First-principles data

RhIrZn4Ge2 [P-6m2] | r2SCAN meta-GGA | plasma frequency: 5.60 eV | rms Fermi velocity: 10.2 ×10⁵ m/s | resistivity times mean free path: 16.5 ×10⁻¹⁶ Ω m² | lowest plasma frequency: 2.35 eV | highest plasma frequency: 6.65 eV | resistivity times mean free path along best axis: 11.8 ×10⁻¹⁶ Ω m²
Pd$_3$Sr$_2$Sb$_2$ [P2$_1$/c, #14] | r2SCAN+rVV10 | plasma frequency: 1.28 eV | rms Fermi velocity: 3.45 ×10⁵ m/s | resistivity times mean free path: 113 ×10⁻¹⁶ Ω m² | lowest plasma frequency: 0.97 eV | highest plasma frequency: 1.48 eV | resistivity times mean free path along best axis: 97.9 ×10⁻¹⁶ Ω m²
ZnNiCoGe [F$\bar{4}$3m, #216] | r2SCAN meta-GGA | plasma frequency: 6.15 eV | rms Fermi velocity: 8.12 ×10⁵ m/s | resistivity times mean free path: 10.9 ×10⁻¹⁶ Ω m² | spin polarisation of current: 60 %
Al$_2$ScY$_4$ [R$\bar{3}$m, #166] | r2SCAN meta-GGA | plasma frequency: 2.62 eV | rms Fermi velocity: 2.61 ×10⁵ m/s | resistivity times mean free path: 20.3 ×10⁻¹⁶ Ω m² | lowest plasma frequency: 2.47 eV | highest plasma frequency: 2.89 eV | resistivity times mean free path along best axis: 17.8 ×10⁻¹⁶ Ω m²
Ti2Zn [Cmcm] | r2SCAN meta-GGA | plasma frequency: 2.84 eV | rms Fermi velocity: 2.58 ×10⁵ m/s | resistivity times mean free path: 16.9 ×10⁻¹⁶ Ω m² | lowest plasma frequency: 1.40 eV | highest plasma frequency: 3.76 eV | resistivity times mean free path along best axis: 9.91 ×10⁻¹⁶ Ω m²
Ni$_2$USiC [Cmcm, #63] | r2SCAN meta-GGA | plasma frequency: 1.95 eV | rms Fermi velocity: 1.59 ×10⁵ m/s | resistivity times mean free path: 23.5 ×10⁻¹⁶ Ω m² | lowest plasma frequency: 1.54 eV | highest plasma frequency: 2.21 eV | resistivity times mean free path along best axis: 20.0 ×10⁻¹⁶ Ω m²
Zn$_6$Ti$_5$Sc [C2/m, #12] | r2SCAN meta-GGA | plasma frequency: 2.22 eV | rms Fermi velocity: 3.17 ×10⁵ m/s | resistivity times mean free path: 33.2 ×10⁻¹⁶ Ω m² | lowest plasma frequency: 1.81 eV | highest plasma frequency: 2.73 eV | resistivity times mean free path along best axis: 24.3 ×10⁻¹⁶ Ω m²
Rh$_4$TaTi$_5$ [P4/mmm, #123] | r2SCAN meta-GGA | plasma frequency: 4.46 eV | rms Fermi velocity: 3.56 ×10⁵ m/s | resistivity times mean free path: 9.22 ×10⁻¹⁶ Ω m² | lowest plasma frequency: 1.95 eV | highest plasma frequency: 5.28 eV | resistivity times mean free path along best axis: 6.63 ×10⁻¹⁶ Ω m²
AuCuPt [Cmcm, #63] | r2SCAN meta-GGA | plasma frequency: 6.37 eV | rms Fermi velocity: 7.39 ×10⁵ m/s | resistivity times mean free path: 9.59 ×10⁻¹⁶ Ω m² | lowest plasma frequency: 6.12 eV | highest plasma frequency: 6.67 eV | resistivity times mean free path along best axis: 8.71 ×10⁻¹⁶ Ω m²
Nb$_5$Ge$_3$ [I4/mcm, #140] | r2SCAN meta-GGA | plasma frequency: 3.61 eV | rms Fermi velocity: 4.51 ×10⁵ m/s | resistivity times mean free path: 17.9 ×10⁻¹⁶ Ω m² | lowest plasma frequency: 3.49 eV | highest plasma frequency: 3.67 eV | resistivity times mean free path along best axis: 17.4 ×10⁻¹⁶ Ω m²
Ga$_3$NiY [I$\bar{4}$m2, #119] | r2SCAN meta-GGA | plasma frequency: 4.89 eV | rms Fermi velocity: 5.91 ×10⁵ m/s | resistivity times mean free path: 12.7 ×10⁻¹⁶ Ω m² | lowest plasma frequency: 4.71 eV | highest plasma frequency: 5.24 eV | resistivity times mean free path along best axis: 10.7 ×10⁻¹⁶ Ω m²
AgIn4SnSe8 [R3m] | r2SCAN+rVV10 | plasma frequency: 2.11 eV | rms Fermi velocity: 4.91 ×10⁵ m/s | resistivity times mean free path: 56.9 ×10⁻¹⁶ Ω m² | lowest plasma frequency: 1.97 eV | highest plasma frequency: 2.17 eV | resistivity times mean free path along best axis: 51.8 ×10⁻¹⁶ Ω m²